Crystal; Symmetry; Case; Functional; Result
Mg2Cu; P6_222; +2% uniaxial strain along [1-100], other dimensions held; DFT (r2SCAN); "electronic density of states near the Fermi level (within about 0.4 eV) 0.307 states/eV per atom; strain energy 1.951 meV/atom; stress along the uniaxial loading direction (positive for tension) 1.900 GPa"
YRu2; P6_3/mmc; -; DFT (r2SCAN); electronic density of states near the Fermi level (within about 0.4 eV) 1.029 states/eV per atom